Simulation summary

* Ti5C4N in R-3m: r²SCAN nearest neighbours (Ti–C) 2.12 Å, nearest neighbours (Ti–N) 2.17 Å